Simulation summary

Crystal	Space group	Case	Theory	Remark	Result
MgCu2SiSe3Te (010)	Cm	8.2 Å thick layer	optPBE-vdW	-	EA 4.01 eV
CoNi2Sb	P4/mmm	-	r²SCAN	-	electronic density of states near the Fermi level (within about 0.4 eV) 0.835 states/eV per atom
TeO3	C2/m	ultrathin sheet, 3-layer	HSE06+D3	-	energy of cleavage 0.22 J m⁻²
HgZnSe2	Pmn21	neutral Se vacancy (next to 1 Hg and 3 Zn), 32-atom cell, from the pure elements	optB88-vdW	doubtful: it includes the strain energy of another functional's geometry	defect formation energy 1.57 eV
Zr4Ta2C5	C2/m	Ge_C (site 2 of 3), substitution level 1/15	r²SCAN	-	length of lattice vector a 5.810 angstrom; cell length b 9.839 angstrom; lattice constant c 5.730 angstrom; ⟨d⟩ from the doped site to its 6 NNs 2.503 angstrom; relative change in volume per atom 3.412 %
Ta7W	P-4m2	-	EAM (force field)	-	average volume per atom 18.1 Å3/atom
TiAl3-type TaPd3	-	Pt_Pd (site 2 of 2), substitution level 1/27	r²SCAN	-	length of lattice vector a 3.898 angstrom; lattice constant c 8.002 angstrom; ⟨d⟩ from the doped site to its 12 NNs 2.783 angstrom; relative change in volume per atom 0.090 %
Ta2O5	Pmmn	Rh_Ta, dopant: Rh, 25%	HSE	doubtful	total spin magnetic moment of the cell 2 Bohr magnetons; highest spin moment of any atom 0.785 Bohr magnetons
BaSn2Ge	I-42m	-	PBEsol+D3(BJ)	-	calculated band gap Eg 0.00 eV
Sr2MgPd3Ge4	P-4m2	neutral Mg-on-Pd antisite (5-fold site), 30-atom cell	AM05	-	electronic density of states near the Fermi level (within about 0.4 eV) 0.471 states/eV per atom
La2PdGa10	-	(101) thin film, around 13 Å in thickness, indices relative to the ordered structure's axes, outermost Ga exchanged for Al	HSE12s	-	calculated band gap Eg 0.00 eV
Sr2Pd2Ag	P4/mbm	(100) surface, 14.8 Å film	r2SCAN+SOC	doubtful: it includes the strain energy of another functional's geometry	surface formation energy 0.76 J m⁻²